First-principles data

1. Cd2OS in No. 156: DFT-PBEsol V/N 20.3 Å^3/atom
2. Ba3HfTi2O9 in No. 25, (100) biaxial strain, ε = -2.4%: DFT-r2SCAN (remark: doubtful) mh* (harmonic average over directions) 1.279 m_0
3. Hg7Se2Te5 in No. 160: DFT-r2SCAN V/N 33.9 Å^3/atom
4. vacancy-ordered double perovskite Rb2WCl6: DFT-PBE isotropic Poisson ratio (VRH) 0.274, speed of sound (longitudinal, polycrystalline) 2.234 km s⁻¹, polycrystalline transverse sound velocity 1.247 km s⁻¹, θD from the mean sound velocity 133.5 K
5. Fe in No. 139, (110) biaxial strain, ε = -3.6%: AM05 net magnetic moment μ 0.00 μ_B/atom; vs experiment: Fe (bct, I4/mmm): saturation moment per atom 2.2 μB (40 K, 0.8 nm film on MgO(001), Au capped, polarised neutron reflection)
6. B2AlP2Sb in No. 156: GW (G0W0@PBE) computed minimum direct energy gap 1.484 eV
7. InSc3Al2N6 in No. 156: DFT-PBE mass density 3.980 g/cm3, average nearest-neighbor distance ⟨dNN⟩ 2.008 Å, lattice parameter a 3.427 Å, unit cell dimension c 15.90 Å, mean bond length between the Sc site and its 4 nearest neighbours 2.085 Å
8. ZrSi3Ge4 in No. 25: DFT-r2SCAN formation enthalpy 0.19 eV atom⁻¹
9. Ba2LiScO4 in No. 123: SevenNet-0 (machine-learned potential) K0 67 GPa
10. GeS in No. 160, +1.5% biaxial strain in (0001), no Poisson relaxation: DFT-r2SCAN (remark: doubtful: it relaxed to a cell whose proportions differ from the given one's by over 8%) computed energy band gap 0.70 eV; vs experiment: unstrained GeS (Pnma): band gap 1.77 eV (298 K)
11. HfZrTiS6 in No. 156: DFT-PBE formation enthalpy -1.13 eV atom⁻¹
12. Cs2VMo3O12 in No. 5: PBE+U lattice parameter a 12.29 Å, b-axis lattice constant 7.585 Å, unit cell dimension c 7.170 Å, cell angle beta (conventional cell) 122.5 degrees